DFT results

RPBE predicts that a Cu_Ni center in B2 AlNi (Pm-3m) (remark: not checked against measurements) has an isotropic principal value of the elastic dipole (positive if it expands the crystal) of 2.1 eV.